Computed values

## Ag7Al (Fm-3m, No. 225), point defect Ga_Al, substituted fraction x = 1/4
r2SCAN results
remark: doubtful
density of states within about 0.4 eV of the Fermi energy: 0.231 states/eV per atom

## AuCuZn2 (Pmmn, No. 59), (100) face, d_slab = 6.6 Å
HSE06 results
vacuum work function: 4.60 eV